Computed values

Within r2SCAN, MoSi₂N₄ (space group P6₃/mmc) (without spin polarization) is found to have a V/N of 10 Å³ per atom.
Within HSE06, AgBiCdO₄ (space group P2/m) is found to have a calculated band-gap energy of 0.7 eV.